DFT results

| Compound | Symmetry | Method | Result |
|---|---|---|---|
| Sc₃Ga | P6₃/mmc | r2SCAN meta-GGA | first-neighbor distance r(Sc–Sc) 3.01 Å; Sc–Ga nearest-neighbor distance 3.06 Å |
| CsAg₂OsBr₈ | P1̄ | r2SCAN+rVV10 | mean atomic volume 30.2 Å3/atom |
| YRh₄Ga₆ | P6̄m2 | r2SCAN meta-GGA | number of electrons in occupied 4p states per Ga atom 2.0; occupied Ga 4p band centre relative to EF -3.79 eV |
| MgSnP14 | Pnma | r2SCAN meta-GGA | me*[010] 0.51 mₑ; me*[001] 1.4 mₑ; electron effective mass along a 7.6 mₑ |
| PdSe2Br6 | P-1 | r2SCAN+rVV10 | Bader partial charge averaged over Pd sites 0.35 e; Bader partial charge averaged over Se sites 0.49 e; Bader partial charge averaged over Br sites -0.22 e |
| RbKTl₂Pb₂ | P4mm | r2SCAN meta-GGA | electronic density of states N(EF) with SO coupling 0.31 per eV per atom |
| KLi₂SnF₈ | P1̄ | r2SCAN meta-GGA | mean atomic volume 13.8 Å3/atom |
| SrMn₃(P₂O₇)₂ | P2₁/c | r2SCAN+U | net spin moment 0.23 μ_B/atom |